DFT results

crystal & system & method & remark & ¹⁷O quadrupole coupling constant (C_Q) [MHz] & electric field gradient asymmetry parameter \\
\hline
amorphous InGaZnO4 of low density (4.75 g/cm³) & O atom (bonded to 1 In, 1 Ga and 1 Zn; 3.59 Å from the defect) at an O vacancy (charge +2; the missing O was bonded to 2 In and 1 Zn; nearest metals Zn at 2.4 Å, Zn at 2.8 Å, In at 2.9 Å, Ga at 3.9 Å and Zn at 4.0 Å) & r2SCAN & such values missed their lab check; a learned potential made the glass; includes a lasting rearrangement of the glass & 6.14 & 0.50 \\